Calculated properties

crystal & functional & remark & result \\
\hline
amorphous Sn80Si12Zn8 oxide & r²SCAN+rVV10 & a learned potential made the glass; this method failed its lab check; its conductivities tend to be low & thermal conductivity at 100 K from Allen-Feldman theory 0.403 W/(m K); thermal conductivity at 150 K from Allen-Feldman theory 0.536 W/(m K); thermal conductivity at 200 K from Allen-Feldman theory 0.629 W/(m K); thermal conductivity at 250 K from Allen-Feldman theory 0.693 W/(m K); thermal conductivity at 400 K from Allen-Feldman theory 0.794 W/(m K); thermal conductivity at 500 K from Allen-Feldman theory 0.825 W/(m K) \\
silicon aluminum oxynitride glass (Al/(Si+Al) = 0.42, N/(N+O) = 0.28) & r²SCAN+rVV10 & a learned potential made the glass; this method failed its lab check; its conductivities tend to be low & thermal conductivity at 100 K from Allen-Feldman theory 0.479 W/(m K); thermal conductivity at 150 K from Allen-Feldman theory 0.740 W/(m K); thermal conductivity at 200 K from Allen-Feldman theory 0.936 W/(m K); thermal conductivity at 250 K from Allen-Feldman theory 1.08 W/(m K); thermal conductivity at 400 K from Allen-Feldman theory 1.34 W/(m K); thermal conductivity at 500 K from Allen-Feldman theory 1.43 W/(m K) \\
SnInOx glass (Sn:In = 79:21) & r²SCAN+rVV10 & a learned potential made the glass; this method failed its lab check; its conductivities tend to be low & thermal conductivity at 100 K from Allen-Feldman theory 0.437 W/(m K); thermal conductivity at 150 K from Allen-Feldman theory 0.584 W/(m K); thermal conductivity at 200 K from Allen-Feldman theory 0.687 W/(m K); thermal conductivity at 250 K from Allen-Feldman theory 0.760 W/(m K); thermal conductivity at 400 K from Allen-Feldman theory 0.875 W/(m K); thermal conductivity at 500 K from Allen-Feldman theory 0.910 W/(m K) \\
zirconium scandium hafnium oxynitride glass (Sc/(Zr+Sc+Hf) = 0.21, Hf/(Zr+Sc+Hf) = 0.12, N/(N+O) = 0.49) & r²SCAN+rVV10 & a learned potential made the glass; this method failed its lab check; its conductivities tend to be low & thermal conductivity at 100 K from Allen-Feldman theory 0.468 W/(m K); thermal conductivity at 150 K from Allen-Feldman theory 0.659 W/(m K); thermal conductivity at 200 K from Allen-Feldman theory 0.796 W/(m K); thermal conductivity at 250 K from Allen-Feldman theory 0.891 W/(m K); thermal conductivity at 400 K from Allen-Feldman theory 1.04 W/(m K); thermal conductivity at 500 K from Allen-Feldman theory 1.08 W/(m K) \\
As0.34Se0.23S0.22Ag0.21 glass & r²SCAN+rVV10 & a learned potential made the glass; this method failed its lab check; its conductivities tend to be low & thermal conductivity at 600 K from Allen-Feldman theory 0.200 W/(m K) \\
Se0.46S0.29Ge0.25 glass & r²SCAN+rVV10 & a learned potential made the glass; this method failed its lab check; its conductivities tend to be low & thermal conductivity at 100 K from Allen-Feldman theory 0.122 W/(m K); thermal conductivity at 150 K from Allen-Feldman theory 0.131 W/(m K); thermal conductivity at 200 K from Allen-Feldman theory 0.136 W/(m K); thermal conductivity at 250 K from Allen-Feldman theory 0.138 W/(m K); thermal conductivity at 400 K from Allen-Feldman theory 0.141 W/(m K); thermal conductivity at 500 K from Allen-Feldman theory 0.141 W/(m K) \\
amorphous As5Te50Se45 & r²SCAN+rVV10 & a learned potential made the glass; this method failed its lab check; its conductivities tend to be low & thermal conductivity at 100 K from Allen-Feldman theory 0.134 W/(m K); thermal conductivity at 150 K from Allen-Feldman theory 0.138 W/(m K); thermal conductivity at 200 K from Allen-Feldman theory 0.140 W/(m K); thermal conductivity at 250 K from Allen-Feldman theory 0.141 W/(m K); thermal conductivity at 400 K from Allen-Feldman theory 0.142 W/(m K); thermal conductivity at 500 K from Allen-Feldman theory 0.142 W/(m K) \\
Al0.29Hf0.28Y0.22Zr0.21O1.75 glass & r²SCAN+rVV10 & a learned potential made the glass; this method failed its lab check; its conductivities tend to be low & thermal conductivity at 100 K from Allen-Feldman theory 0.423 W/(m K); thermal conductivity at 150 K from Allen-Feldman theory 0.603 W/(m K); thermal conductivity at 200 K from Allen-Feldman theory 0.738 W/(m K); thermal conductivity at 250 K from Allen-Feldman theory 0.836 W/(m K); thermal conductivity at 400 K from Allen-Feldman theory 0.996 W/(m K); thermal conductivity at 500 K from Allen-Feldman theory 1.05 W/(m K) \\
In0.46Ge0.22Sn0.19Zn0.13O1.64 glass & r²SCAN+rVV10 & a learned potential made the glass; this method failed its lab check; its conductivities tend to be low & thermal conductivity at 600 K from Allen-Feldman theory 0.856 W/(m K) \\
C-N-Si glass (28 at.% N and 23 at.% Si, balance C, density 2.348 g/cm³) & r²SCAN+rVV10 & a learned potential made the glass; the alloy has partly unmixed; this method failed its lab check; its conductivities tend to be low & thermal conductivity at 600 K from Allen-Feldman theory 1.54 W/(m K) \\
amorphous Hf80Al15Zr5 oxynitride with 27% N & r²SCAN+rVV10 & a learned potential made the glass; this method failed its lab check; its conductivities tend to be low & thermal conductivity at 100 K from Allen-Feldman theory 0.396 W/(m K); thermal conductivity at 150 K from Allen-Feldman theory 0.547 W/(m K); thermal conductivity at 200 K from Allen-Feldman theory 0.665 W/(m K); thermal conductivity at 250 K from Allen-Feldman theory 0.753 W/(m K); thermal conductivity at 400 K from Allen-Feldman theory 0.899 W/(m K); thermal conductivity at 500 K from Allen-Feldman theory 0.945 W/(m K) \\
Si-C glass (38 at.% C, balance Si, density 2.555 g/cm³) & r²SCAN+rVV10 & a learned potential made the glass; this method failed its lab check; its conductivities tend to be low & thermal conductivity at 600 K from Allen-Feldman theory 1.09 W/(m K) \\
S0.84Sb0.16 glass & r²SCAN+rVV10 & a learned potential made the glass; this method failed its lab check; its conductivities tend to be low & thermal conductivity at 600 K from Allen-Feldman theory 0.153 W/(m K) \\
In0.38Zn0.36Ga0.26Ox glass & r²SCAN+rVV10 & a learned potential made the glass; this method failed its lab check; its conductivities tend to be low & thermal conductivity at 600 K from Allen-Feldman theory 0.877 W/(m K) \\
amorphous La2Si2O7 & r²SCAN+rVV10 & a learned potential made the glass; this method failed its lab check; its conductivities tend to be low & thermal conductivity at 600 K from Allen-Feldman theory 0.713 W/(m K) \\
Ti0.79La0.13Nb0.08O1.98 glass & r²SCAN+rVV10 & a learned potential made the glass; this method failed its lab check; its conductivities tend to be low & thermal conductivity at 100 K from Allen-Feldman theory 0.482 W/(m K); thermal conductivity at 150 K from Allen-Feldman theory 0.706 W/(m K); thermal conductivity at 200 K from Allen-Feldman theory 0.871 W/(m K); thermal conductivity at 250 K from Allen-Feldman theory 0.989 W/(m K); thermal conductivity at 400 K from Allen-Feldman theory 1.18 W/(m K); thermal conductivity at 500 K from Allen-Feldman theory 1.24 W/(m K) \\
Si0.76P0.24O2.12 glass & r²SCAN+rVV10 & a learned potential made the glass; this method failed its lab check; its conductivities tend to be low & thermal conductivity at 600 K from Allen-Feldman theory 1.11 W/(m K) \\
amorphous Sn80Ge20 oxide & r²SCAN+rVV10 & a learned potential made the glass; this method failed its lab check; its conductivities tend to be low & thermal conductivity at 100 K from Allen-Feldman theory 0.424 W/(m K); thermal conductivity at 150 K from Allen-Feldman theory 0.566 W/(m K); thermal conductivity at 200 K from Allen-Feldman theory 0.665 W/(m K); thermal conductivity at 250 K from Allen-Feldman theory 0.734 W/(m K); thermal conductivity at 400 K from Allen-Feldman theory 0.843 W/(m K); thermal conductivity at 500 K from Allen-Feldman theory 0.876 W/(m K) \\
amorphous Ge27Si20Te53 & r²SCAN+rVV10 & a learned potential made the glass; this method failed its lab check; its conductivities tend to be low & thermal conductivity at 600 K from Allen-Feldman theory 0.139 W/(m K) \\
amorphous Ge27Sb10Se34Te29 & r²SCAN+rVV10 & a learned potential made the glass; this method failed its lab check; its conductivities tend to be low & thermal conductivity at 600 K from Allen-Feldman theory 0.142 W/(m K) \\
Se0.64Sb0.2Si0.16 glass & r²SCAN+rVV10 & a learned potential made the glass; this method failed its lab check; its conductivities tend to be low & thermal conductivity at 100 K from Allen-Feldman theory 0.127 W/(m K); thermal conductivity at 150 K from Allen-Feldman theory 0.136 W/(m K); thermal conductivity at 200 K from Allen-Feldman theory 0.140 W/(m K); thermal conductivity at 250 K from Allen-Feldman theory 0.142 W/(m K); thermal conductivity at 400 K from Allen-Feldman theory 0.145 W/(m K); thermal conductivity at 500 K from Allen-Feldman theory 0.145 W/(m K) \\
Te-Si glass (40 at.% Si, balance Te) & r²SCAN+rVV10 & a learned potential made the glass; this method failed its lab check; its conductivities tend to be low & thermal conductivity at 600 K from Allen-Feldman theory 0.131 W/(m K) \\
Hf0.71Al0.29O1.86 glass & r²SCAN+rVV10 & a learned potential made the glass; this method failed its lab check; its conductivities tend to be low & thermal conductivity at 600 K from Allen-Feldman theory 1.03 W/(m K) \\
In0.7Si0.21Zn0.09O1.56 glass & r²SCAN+rVV10 & a learned potential made the glass; this method failed its lab check; its conductivities tend to be low & thermal conductivity at 100 K from Allen-Feldman theory 0.406 W/(m K); thermal conductivity at 150 K from Allen-Feldman theory 0.522 W/(m K); thermal conductivity at 200 K from Allen-Feldman theory 0.599 W/(m K); thermal conductivity at 250 K from Allen-Feldman theory 0.652 W/(m K); thermal conductivity at 400 K from Allen-Feldman theory 0.734 W/(m K); thermal conductivity at 500 K from Allen-Feldman theory 0.759 W/(m K) \\
S0.54Sb0.46 glass & r²SCAN+rVV10 & a learned potential made the glass; this method failed its lab check; its conductivities tend to be low & thermal conductivity at 600 K from Allen-Feldman theory 0.196 W/(m K) \\
amorphous Ge2As3Se5 & r²SCAN+rVV10 & a learned potential made the glass; this method failed its lab check; its conductivities tend to be low & thermal conductivity at 600 K from Allen-Feldman theory 0.154 W/(m K) \\
Ge0.33S0.3Se0.29Si0.08 glass & r²SCAN+rVV10 & a learned potential made the glass; this method failed its lab check; its conductivities tend to be low & thermal conductivity at 100 K from Allen-Feldman theory 0.166 W/(m K); thermal conductivity at 150 K from Allen-Feldman theory 0.181 W/(m K); thermal conductivity at 200 K from Allen-Feldman theory 0.187 W/(m K); thermal conductivity at 250 K from Allen-Feldman theory 0.191 W/(m K); thermal conductivity at 400 K from Allen-Feldman theory 0.196 W/(m K); thermal conductivity at 500 K from Allen-Feldman theory 0.197 W/(m K) \\
Se0.75Ge0.17As0.08 glass & r²SCAN+rVV10 & a learned potential made the glass; this method failed its lab check; its conductivities tend to be low & thermal conductivity at 100 K from Allen-Feldman theory 0.119 W/(m K); thermal conductivity at 150 K from Allen-Feldman theory 0.126 W/(m K); thermal conductivity at 200 K from Allen-Feldman theory 0.130 W/(m K); thermal conductivity at 250 K from Allen-Feldman theory 0.131 W/(m K); thermal conductivity at 400 K from Allen-Feldman theory 0.133 W/(m K); thermal conductivity at 500 K from Allen-Feldman theory 0.134 W/(m K) \\
Si0.43La0.24Nb0.19Al0.14O1.9 glass & r²SCAN+rVV10 & a learned potential made the glass; this method failed its lab check; its conductivities tend to be low & thermal conductivity at 100 K from Allen-Feldman theory 0.360 W/(m K); thermal conductivity at 150 K from Allen-Feldman theory 0.484 W/(m K); thermal conductivity at 200 K from Allen-Feldman theory 0.572 W/(m K); thermal conductivity at 250 K from Allen-Feldman theory 0.635 W/(m K); thermal conductivity at 400 K from Allen-Feldman theory 0.746 W/(m K); thermal conductivity at 500 K from Allen-Feldman theory 0.785 W/(m K) \\
S0.5Sb0.31Se0.12Ge0.07 glass & r²SCAN+rVV10 & a learned potential made the glass; this method failed its lab check; its conductivities tend to be low & thermal conductivity at 600 K from Allen-Feldman theory 0.178 W/(m K) \\
La0.38Ti0.33Zr0.29O1.81 glass & r²SCAN+rVV10 & a learned potential made the glass; this method failed its lab check; its conductivities tend to be low & thermal conductivity at 600 K from Allen-Feldman theory 0.979 W/(m K) \\
Se0.45Ge0.37Si0.18 glass & r²SCAN+rVV10 & a learned potential made the glass; this method failed its lab check; its conductivities tend to be low & thermal conductivity at 600 K from Allen-Feldman theory 0.202 W/(m K) \\